Calculated properties

| formula | theory | remark | low-frequency dielectric constant |
|---|---|---|---|
| amorphous Ge38As25Se37 | r2SCAN meta-GGA | a learned potential made the glass | 17.8 |
| melt-quenched amorphous Ge0.37As0.22Se0.16S0.25 | r2SCAN meta-GGA | a learned potential made the glass | 13.1 |
| amorphous In68Ga32 oxide | r2SCAN meta-GGA | a learned potential made the glass | 15.8 |
| melt-quenched amorphous BSiZrOxNy (B:Si:Zr = 44:42:14, O:N = 53:47) | r2SCAN meta-GGA | a learned potential made the glass | 7.48 |
| melt-quenched amorphous In0.55Ge0.21Sn0.14W0.1O1.825 | r2SCAN meta-GGA | a learned potential made the glass | 14.4 |
| amorphous Hf34Zr33Y22Ti11 oxide | r2SCAN meta-GGA | a learned potential made the glass | 21.1 |
| melt-quenched amorphous Si0.44Ti0.3Nb0.26O2.13 | r2SCAN meta-GGA | a learned potential made the glass | 11.0 |
| melt-quenched amorphous YAlHfOxNy (Y:Al:Hf = 38:34:28, O:N = 56:44) | r2SCAN meta-GGA | a learned potential made the glass | 18.1 |
| amorphous As39Ge8Se46S7 | r2SCAN meta-GGA | a learned potential made the glass | 11.1 |
| melt-quenched amorphous Ta0.52Ti0.21Ge0.2Nb0.07O2.295 | r2SCAN meta-GGA | a learned potential made the glass | 16.2 |
| melt-quenched amorphous Ge0.27Te0.14Se0.59 | r2SCAN meta-GGA | a learned potential made the glass | 9.78 |
| melt-quenched amorphous In0.84Zn0.16O1.42 | r2SCAN meta-GGA | a learned potential made the glass | 15.1 |